Calculated properties

tantalum(V) oxide (space group #65), uniaxial [100] strain of -0.8% / DFT (PBE) / harmonic average of the effective mass of holes over crystal directions: 2.123 m₀
LuBe2N2Cl (space group #187) / MS2 (remark: doubtful) / harmonic average of the effective mass of holes over crystal directions: 1.070 m₀
SrBaF2Cl2 (space group #74), uniaxial [001] strain of -0.75% / DFT (r2SCAN) / harmonic average of the effective mass of holes over crystal directions: 1.643 m₀ / ΔE vs. the undeformed cell: 0.209 meV atom⁻¹ / tension-positive uniaxial stress: -0.308 GPa
2H-gallium monophosphide / DFT (LDA) / harmonic average of the effective mass of holes over crystal directions: 0.245 m₀; vs expt.: GaP (F-43m): hole mass = 0.5 m_e (mean value)
chromous iodide (space group #4), -3% strain along the [100] axis, no transverse cell relaxation / PBE+D3(BJ) (remark: doubtful: the gap is so narrow that the bands may be inverted) / harmonic average of the effective mass of holes over crystal directions: 1.922 m₀
SnC7 (space group #215), lattice parameters set to GeC7 values / GFN1-xTB (tight binding) / harmonic average of the effective mass of holes over crystal directions: 0.572 m₀
Al5InSb4As2 (space group Cm) / DFT (PBEsol) / harmonic average of the effective mass of holes over crystal directions: 0.176 m₀
TiMgGeO5 (space group #38), biaxial ε_∥ = -1.2%, (010) plane / DFT (PBEsol) (remark: doubtful) / harmonic average of the effective mass of holes over crystal directions: 1.076 m₀
antimony(III) iodide (space group #173), uniaxial [11-20] strain of -2.4% / DFT (LDA) (remark: doubtful) / harmonic average of the effective mass of holes over crystal directions: 1.908 m₀ / ΔE vs. the undeformed cell: 2.005 meV atom⁻¹ / tension-positive uniaxial stress: -0.702 GPa
Bi2Sb2S3Te3 (space group #8), biaxial ε_∥ = +2%, (010) plane / DFT (LDA) / harmonic average of the effective mass of holes over crystal directions: 0.240 m₀
GaAl5Y2N8 (space group #123) / DFT (PBEsol) / harmonic average of the effective mass of holes over crystal directions: 0.431 m₀
SnZnNa2O4 (space group #1) / mBJ (remark: doubtful) / harmonic average of the effective mass of holes over crystal directions: 2.574 m₀
TiO2 (space group P42/nmc), on the lattice of HfO2 / DFT (PBE) / harmonic average of the effective mass of holes over crystal directions: 1.378 m₀; vs expt.: unstrained TiO2 (anatase, I41/amd): hole mass = 0.8 m_e (298 K)
magnesium monosulfide (space group #186) / DFT (r2SCAN) / harmonic average of the effective mass of holes over crystal directions: 0.821 m₀
Ga6Al2Te3Se3S2 (space group #6), at p = 3 GPa / PBE+D3(BJ) / harmonic average of the effective mass of holes over crystal directions: 0.235 m₀
GaAlAsP (space group #25), biaxial ε_∥ = -2.4%, (010) plane / r²SCAN+rVV10 / harmonic average of the effective mass of holes over crystal directions: 0.256 m₀ / ΔE vs. the undeformed cell: 14.12 meV atom⁻¹ / direction-averaged in-plane stress σ_ip (positive for tension): -4.484 GPa
ordered Ga0.75Al0.25N (space group #156) / DFT (PBEsol) / harmonic average of the effective mass of holes over crystal directions: 0.537 m₀
K2PbSnI6 (space group P4/mmm) / DFT (PBE) / harmonic average of the effective mass of holes over crystal directions: 0.090 m₀
lithium cesium chromate (space group #216) / DFT (PBE) (remark: doubtful) / harmonic average of the effective mass of holes over crystal directions: 2.976 m₀
ordered MgS0.75Te0.25 (space group #6), +2.25% strain along the [010] axis, no transverse cell relaxation / DFT (r2SCAN) / harmonic average of the effective mass of holes over crystal directions: 0.740 m₀ / ΔE vs. the undeformed cell: 3.165 meV atom⁻¹ / tension-positive uniaxial stress: 1.774 GPa
WSe2, sheet, -0.5% biaxial strain in its plane / WC / harmonic average of the effective mass of holes over crystal directions: 0.431 m₀
Al5InN6 (space group #156), lattice parameters set to InGa5N6 values / DFT (LDA) / harmonic average of the effective mass of holes over crystal directions: 0.730 m₀
AlGa2YN4 (space group #111) / DFT (LDA) / harmonic average of the effective mass of holes over crystal directions: 1.220 m₀
perovskite BiSrO3, (001) biaxial strain, ε_∥ = +4.5%, ε_⊥ = 0 / DFT (PBEsol) (remark: doubtful) / harmonic average of the effective mass of holes over crystal directions: 1.023 m₀